Simulation summary

DD-PBE0 on HSE06 geometries gives a native O interstitial neighboring Ta on the Zr site in m-ZrO2 (charge 0, spin 1/2, about C1 symmetry, nucleus: Zr with 7 O at 2.06 to 2.30 Å, 3.12 Å from the atom with the most spin) (remark: this charge is never the stable one; the isotropic part lacks core polarization) an axial ⁹¹Zr hyperfine coupling b (A∥ = a + 2b) of 0.21 MHz.